Calculated properties

## surface reaction SiH₂I₂* → SiHI₂* + H* over CoSi(100) (Co/Si termination) at an iPr-dad coverage of 0.6 per nm², 1.56 nm² cell, iPr-dad: 1,4-diisopropyl-1,4-diazabutadiene
optB88-vdW//rev-vdW-DF2 results
remark: not checked against measurements; an adsorbed state may be short-lived; it may split as it lands
ΔE_rxn (species adsorbed separately): -0.36 eV